First-principles data

r2SCAN+rVV10 predicts that VS2 (R-3m) has an unscreened plasma frequency of 0.78 eV, an rms Fermi velocity ⟨v_F²⟩^(1/2) of 1.83 ×10⁵ m/s, a ρ_0λ product of 187 ×10⁻¹⁶ Ω m², a lowest Drude plasma frequency of 0.38 eV, a Drude plasma energy (maximum over directions) of 0.91 eV and a product of resistivity and electron mean free path along the most favourable axis of 138 ×10⁻¹⁶ Ω m².
DFT-r2SCAN predicts that Sc4COS2 (P2/m) has an unscreened plasma frequency of 3.74 eV, an rms Fermi velocity ⟨v_F²⟩^(1/2) of 4.73 ×10⁵ m/s, a ρ_0λ product of 17.5 ×10⁻¹⁶ Ω m², a lowest Drude plasma frequency of 3.30 eV, a Drude plasma energy (maximum over directions) of 4.07 eV and a product of resistivity and electron mean free path along the most favourable axis of 15.2 ×10⁻¹⁶ Ω m².
DFT-r2SCAN predicts that SrIrPdGa2 (P4/nmm) has an unscreened plasma frequency of 4.28 eV, an rms Fermi velocity ⟨v_F²⟩^(1/2) of 5.80 ×10⁵ m/s, a ρ_0λ product of 16.4 ×10⁻¹⁶ Ω m², a lowest Drude plasma frequency of 2.84 eV, a Drude plasma energy (maximum over directions) of 4.84 eV and a product of resistivity and electron mean free path along the most favourable axis of 13.0 ×10⁻¹⁶ Ω m².
DFT-r2SCAN predicts that TlHg3Ba4 (I4/mmm) has an unscreened plasma frequency of 3.85 eV, an rms Fermi velocity ⟨v_F²⟩^(1/2) of 5.72 ×10⁵ m/s, a ρ_0λ product of 20.1 ×10⁻¹⁶ Ω m², a lowest Drude plasma frequency of 3.84 eV, a Drude plasma energy (maximum over directions) of 3.88 eV and a product of resistivity and electron mean free path along the most favourable axis of 19.9 ×10⁻¹⁶ Ω m².